Computed values

Compound & Symmetry & Case & Theory & Remark & Result \\
\hline
H-WTe₂ monolayer on a polar monolayer of CuInP₂S₆ & - & √3×√3 on 1×1 cells, rotated by 30°, the polar layer strained to fit, the polar layer's dipole away from H-WTe2, which lies on its side without the Cu & r2SCAN+rVV10 & not checked against measurements & valence band offset (H-WTe2's edge minus the polar layer's) 1.608 eV; valence band edge of H-WTe2 relative to the vacuum below the polar layer -4.447 eV; conduction band offset (H-WTe2's edge minus the polar layer's) 0.743 eV; conduction band edge of H-WTe2 relative to the vacuum below the polar layer -3.268 eV \\
quartz (silica) & P3₂21 & oxygen divacancy, net spin 0 μB at charge 0 and 1 μB at charge -1, in a metastable form at charge 0 & HSE & such values missed their lab check & Franck–Condon shift d_FC in charge state 0, from the geometry of charge state -1 1.31 eV; Huang-Rhys parameter for charge state 0, from the relaxed geometry of charge state -1 43; effective harmonic phonon energy of the q = 0 potential energy curve in the 0/-1 configuration coordinate diagram 24 meV; Franck–Condon shift d_FC in charge state -1, from the geometry of charge state 0 1.37 eV; Huang-Rhys parameter for charge state -1, from the relaxed geometry of charge state 0 43; effective harmonic phonon energy of the q = -1 potential energy curve in the 0/-1 configuration coordinate diagram 26 meV \\
gallium nitride (GaN) & - & missing N atom paired with O incorporated on the N sublattice, charge +1, spin 1/2, about Cs symmetry, nucleus: Ga with 2 N at 1.96 Å and 1 O at 2.10 Å, with the most spin & r2SCAN on HSE06 geometries & the isotropic part lacks core polarization; in a test radical the isotropic part was over 25% off the all-electron value & isotropic hyperfine parameter a(⁶⁹Ga) 1813 MHz; dipolar hyperfine coupling T(⁶⁹Ga) (A∥ = A_iso + 2T) 41.8 MHz \\
C_Si near the interface of SiO₂ on polar 4H-SiC faces, structure model 3 & - & 3.8 Å into the 4H-SiC from interface 2, the C face, (000-1), of 4H-SiC against SiO2, at a site bonded to 4 C, Fermi level at the VBM of 4H-SiC, against graphite and Si & HSE & one site in one model; not checked against measurements & formation energy (q = 0) 3.94 eV \\
reaction MoH2Cp2* + H* → MoHCp2* + H2* on Si-terminated Mo5Si3(110) & - & - & harmonic transition-state theory on r2SCAN+rVV10//rev-vdW-DF2 & the same calculation in rev-vdW-DF2 missed its lab check on barriers; a lower path, on which other bonds change too, may exist & common logarithm of the rate constant of the forward reaction in s⁻¹ per site, at 200 °C and unit coverages -6.0; common logarithm of the rate constant of the forward reaction in s⁻¹ per site, at 300 °C and unit coverages -2.6; common logarithm of the rate constant of the forward reaction in s⁻¹ per site, at 400 °C and unit coverages -0.2; base-10 logarithm of the per-site reverse rate constant in s⁻¹ at 300 °C and unit coverages -3.9 \\
antipolar Pbca phase of HfO₂ with Ca and Ta substituted on 3.12% and 6.25% of the cation sites, respectively & - & stress-free, one quasi-random Hf29Ta2CaO64 cell & DFT-LDA & not checked against measurements & shortest lattice parameter of the pseudocubic cell 4.948 angstrom; intermediate pseudocubic lattice parameter 5.003 angstrom; longest pseudocubic lattice constant 5.176 angstrom \\
β-Si₃N₄(0001) (NH₂: 6.0 nm⁻², NH: 6.0 nm⁻²) & - & band of the C-C stretch of CH bonded to two C and Ru (mixed with the skeletal bend at CH bonded to two C and Ru; C-C stretch of CH2 bonded to two C; the lower in wavenumber of 2 such; one mode per cell) at the reacting site after the step Ru(chd)(CO)3 → Ru(chd)(CO)2* + CO (chd = 1,3-cyclohexadiene), 1.5 nm² cell & r2SCAN+rVV10 & not checked against measurements; the product may have lower forms & infrared intensity I_⊥ (per cell, field perpendicular to the surface plane) 0.2 km/mol \\
Hf₀.₅Zr₀.₅O₂ (polar orthorhombic, No. 29) doped with La and V on 9.38% and 9.38% of the cation sites respectively & - & stress-free, one quasi-random Hf13Zr13La3V3O64 cell, single domain, axis 1 the long one and 3 along the polarization as counted from fluorite & r2SCAN+rVV10 & the polar phase is strongly distorted; functionals disagree widely & clamped-ion term e33^(0) 0.44 C/m²; internal-strain part of the piezoelectric stress constant e33 -2.49 C/m² \\